Computed values

[optB88-vdW] Si1 Ta1 Zr1(100) surface [P4/nmm], 9.5 Å thick: work function = 4.3 eV
[r2SCAN] Ag2 Al2 La1(100) surface [P4/nmm], 11.0 Å thick: work function = 3.8 eV
[HSE06] Bi2 Ni1(001) surface [Pa-3], 9.7 Å thick: work function = 4.0 eV
[LDA] ordered GaP0.5Sb0.5, (010) film, approximately 7 Å in thickness, {11-20}-oriented in the parent hexagonal frame, indium in place of the outermost gallium: work function = 4.5 eV
[HSEsol] Sc6Zr2Ag, (10-10) film, about 15 Å thick (on the ordered crystal's own axes), with Hf for the outermost Sc: work function = 3.9 eV
[r2SCAN] RhPd [P3m1], (11-20) surface, 6.8 Å film: work function = 4.7 eV
[r2SCAN+SOC] Ru2 Si1 W1(110) surface [P4/mmm], 8.1 Å thick: work function = 4.7 eV
[r2SCAN] Mn2Co4Ga2C [I4/mmm], (101) surface, 4.2 Å film (remark: doubtful): work function = 4.3 eV